Calculations on a neutral Cl interstitial in Al1 Cl1 S1 in No. 11 (supercell of 48 atoms) with optB88-vdW (remark: doubtful) yield a net spin moment of the cell of 0.000 μB and a largest spin moment on one atom of 0.000 μB.
With r2SCAN, we obtain for a neutral C interstitial in CaTaGe in P4/nmm (24-atom cell, from the pure elements) a defect formation energy of -0.66 eV.
With r2SCAN, we obtain for the (11-20) surface of Al2 C2 Hf3 Nb1 in No. 156 (8.0 Å thick film) a mean distance to the nearest neighbour of 2.300 Å, a distance between the film's outermost nuclei of 6.540 Å and a shortest distance between two atoms of 2.057 Å.
With LDA, we obtain for the (001) surface of orthorhombic perovskite YInO3 (10.9 Å thick film) an ionization potential of 6.03 eV.